Computed values

B2GP-PLYP-D3(BJ)//ωB97X-D3(BJ) gives the gas-phase dissociative electron attachment e⁻ + La(NEtMe)2(OH) → La(NEtMe)(OH) + NEtMe⁻ (remark: not checked against measurements) a thermochemical threshold energy at 0 K of 2.86 eV. CCSD(T)//ωB97X-D3(BJ) predicts that the gas-phase dissociative electron attachment e⁻ + ScCl2(NEt2) → ScCl(NEt2)⁻ (rearranged) + Cl (remark: not checked against measurements; spin-contaminated) has a thermochemical threshold energy at 0 K of 4.46 eV. PBE0-D3(BJ)//ωB97X-D3(BJ) gives the gas-phase dissociative electron attachment e⁻ + CrO2(OiPr)2 → CrO2(OiPr)⁻ + OiPr (remark: not checked against measurements; the double hybrid and the other functionals disagree) a thermochemical threshold energy at 0 K of 0.40 eV. CCSD(T)//ωB97X-D3(BJ) gives the gas-phase dissociative electron attachment e⁻ + SnCl2(NHMe2) → SnCl(NHMe2) + Cl⁻ (remark: not checked against measurements) a thermochemical threshold energy at 0 K of 0.65 eV. B2GP-PLYP-D3(BJ)//ωB97X-D3(BJ) predicts that the gas-phase dissociative electron attachment e⁻ + GaMe2(hmds) → GaMe2 + hmds⁻ (hmds: bis(trimethylsilyl)amido) (remark: not checked against measurements) has a thermochemical threshold energy at 0 K of 1.68 eV. CCSD(T)//ωB97X-D3(BJ) gives the gas-phase dissociative ionization e⁻ + SiF3(OSiMe3) → SiF3 + OSiMe3⁺ (rearranged) + 2 e⁻ (remark: not checked against measurements) a thermochemical threshold energy at 0 K of 12.39 eV. ωB97M-V//ωB97X-D3(BJ) predicts that the gas-phase dissociative ionization e⁻ + GeMe(NMe2) → GeMe + NMe2⁺ (rearranged) + 2 e⁻ (remark: not checked against measurements) has a thermochemical threshold energy at 0 K of 9.00 eV. B2GP-PLYP-D3(BJ)//ωB97X-D3(BJ) gives the gas-phase dissociative ionization e⁻ + CuF(hfac) → Cu(hfac)⁺ + F + 2 e⁻ (hfac: hexafluoroacetylacetonato) (remark: not checked against measurements) a thermochemical threshold energy at 0 K of 12.69 eV. PBE0-D3(BJ)//ωB97X-D3(BJ) gives the gas-phase electron-impact process Fe(CO)3·py + e⁻ → Fe(CO)3 + py⁺ + 2 e⁻ (py: pyridine) (remark: not checked against measurements) a thermochemical threshold energy at 0 K of 10.32 eV. B2GP-PLYP-D3(BJ)//ωB97X-D3(BJ) gives the gas-phase dissociative electron attachment e⁻ + Ti(GeH3)(NMe2)3 → Ti(NMe2)3⁻ + GeH3 (remark: not checked against measurements; a ground state's spin is unsure) a thermochemical threshold energy at 0 K of 2.88 eV. B2GP-PLYP-D3(BJ)//ωB97X-D3(BJ) predicts that the process ZrCl3(NiPr2)(g) + e⁻ → ZrCl3(g) + NiPr2⁺(g, rearranged) + 2e⁻ (remark: not checked against measurements) has a thermochemical threshold energy at 0 K of 8.75 eV. ωB97M-V//ωB97X-D3(BJ) gives the gas-phase dissociative ionization e⁻ + Co(acac)(CO) → Co(CO) + acac⁺ (rearranged) + 2 e⁻ (acac: acetylacetonato) (remark: not checked against measurements; spin-contaminated) a thermochemical threshold energy at 0 K of 12.79 eV. r2SCAN-D4//ωB97X-D3(BJ) predicts that the gas-phase ion-pair formation e⁻ + Cu(nacnac)(OH2) → Cu(OH2)⁻ (as loosely held pieces) + nacnac⁺ (rearranged) + e⁻ (nacnac: N,N'-dimethyl-2,4-pentanediiminato) (remark: not checked against measurements) has a thermochemical threshold energy at 0 K of 6.89 eV. CCSD(T)//ωB97X-D3(BJ) predicts that the gas-phase dissociative electron attachment e⁻ + MgCp(NCO) → MgCp⁻ + NCO (remark: not checked against measurements) has a thermochemical threshold energy at 0 K of 3.99 eV. CCSD(T)//ωB97X-D3(BJ) predicts that the gas-phase dissociative ionization e⁻ + CH2NMe2 → NMe2⁺ (rearranged) + CH2 + 2 e⁻ (parent molecule: dimethylaminomethyl radical) (remark: not checked against measurements) has a thermochemical threshold energy at 0 K of 9.81 eV. B2GP-PLYP-D3(BJ)//ωB97X-D3(BJ) gives electron-impact ion-pair formation from the gas-phase CoCl2–tetrahydrofuran adduct, giving CoCl2⁻ and the THF radical cation with the electron scattered (thf: tetrahydrofuran) (remark: not checked against measurements; spin-contaminated) a thermochemical threshold energy at 0 K of 7.71 eV. ωB97M-V//ωB97X-D3(BJ) gives the gas-phase ion-pair formation e⁻ + Hf(OMe)4(PMe3) → Hf(OMe)4⁻ + PMe3⁺ + e⁻ (remark: not checked against measurements) a thermochemical threshold energy at 0 K of 9.05 eV. r2SCAN-D4//ωB97X-D3(BJ) gives the gas-phase dissociative electron attachment e⁻ + V(NtBu)I3 → VI3⁻ + NtBu (remark: not checked against measurements; the double hybrid and the other functionals disagree) a thermochemical threshold energy at 0 K of 1.21 eV. B2GP-PLYP-D3(BJ)//ωB97X-D3(BJ) gives e + WCl5(NiPr2) → NiPr2 + WCl5+ + 2e (dissociative ionization, gas phase) (remark: not checked against measurements) a thermochemical threshold energy at 0 K of 10.77 eV. r2SCAN-D4//ωB97X-D3(BJ) gives the gas-phase ion-pair formation e⁻ + Mg(OH)(Me-amd) → Mg(Me-amd)⁺ + OH⁻ + e⁻ (Me-amd: N,N'-dimethylacetamidinato) (remark: not checked against measurements) a thermochemical threshold energy at 0 K of 8.97 eV. ωB97M-V//ωB97X-D3(BJ) predicts that the gas-phase dissociative electron attachment e⁻ + MgCp(iPr) → MgCp + iPr⁻ (remark: not checked against measurements) has a thermochemical threshold energy at 0 K of 2.59 eV. PBE0-D3(BJ)//ωB97X-D3(BJ) predicts that the gas-phase dissociative ionization e⁻ + CoCp(CO)(NCMe) → CoCp(CO) + MeCN⁺ + 2 e⁻ (NCMe: acetonitrile) (remark: not checked against measurements; the double hybrid and the other functionals disagree; a ground state's spin is unsure) has a thermochemical threshold energy at 0 K of 12.23 eV. r2SCAN-D4//ωB97X-D3(BJ) predicts that the gas-phase dissociative electron attachment e⁻ + AsMe2(NEt2) → AsMe(NEt2)⁻ + CH3 (remark: not checked against measurements) has a thermochemical threshold energy at 0 K of 1.68 eV. ωB97M-V//ωB97X-D3(BJ) gives the gas-phase dissociative electron attachment e⁻ + MoCl4(thf)2 → MoCl4(thf)⁻ + THF (thf: tetrahydrofuran) (remark: not checked against measurements) a thermochemical threshold energy at 0 K of -1.95 eV. r2SCAN-D4//ωB97X-D3(BJ) predicts that the gas-phase dissociative ionization e⁻ + CoCp(C4H6) → CoCp + 1,3-C4H6⁺ + 2 e⁻ (ligand: butadiene) (remark: not checked against measurements) has a thermochemical threshold energy at 0 K of 11.76 eV. CCSD(T)//ωB97X-D3(BJ) gives the gas-phase ion-pair formation e⁻ + MoEtCl4 → MoEtCl3⁺ (rearranged) + Cl⁻ + e⁻ (remark: not checked against measurements; some of this molecule's thresholds have a large triples correction) a thermochemical threshold energy at 0 K of 6.81 eV. r2SCAN-D4//ωB97X-D3(BJ) gives the gas-phase ion-pair formation e⁻ + SeH(NHtBu) → SeH⁻ + NHtBu⁺ (rearranged) + e⁻ (remark: not checked against measurements) a thermochemical threshold energy at 0 K of 4.98 eV. CCSD(T)//ωB97X-D3(BJ) gives the gas-phase dissociative ionization e⁻ + LaCl3(NCMe) → LaCl3⁺ + MeCN + 2 e⁻ (NCMe: acetonitrile) (remark: not checked against measurements) a thermochemical threshold energy at 0 K of 11.35 eV. B2GP-PLYP-D3(BJ)//ωB97X-D3(BJ) gives the gas-phase dissociative electron attachment e⁻ + Hf(allyl)(NMe2)3 → Hf(NMe2)3⁻ + allyl (remark: not checked against measurements) a thermochemical threshold energy at 0 K of 2.85 eV. B2GP-PLYP-D3(BJ)//ωB97X-D3(BJ) gives the gas-phase ion-pair formation e⁻ + La(OEt)3 → La(OEt)2⁺ + OEt⁻ + e⁻ (remark: not checked against measurements) a thermochemical threshold energy at 0 K of 7.74 eV. PBE0-D3(BJ)//ωB97X-D3(BJ) predicts that the gas-phase dissociative electron attachment e⁻ + ZrCl3(NiPr2) → ZrCl2(NiPr2) + Cl⁻ (remark: not checked against measurements) has a thermochemical threshold energy at 0 K of 1.54 eV. ωB97M-V//ωB97X-D3(BJ) gives the gas-phase ion-pair formation e⁻ + MoCl(NCMe)2 → MoCl(NCMe)⁻ (rearranged) + MeCN⁺ + e⁻ (NCMe: acetonitrile) (remark: not checked against measurements; unsure, as CCSD(T) disagrees) a thermochemical threshold energy at 0 K of 12.10 eV.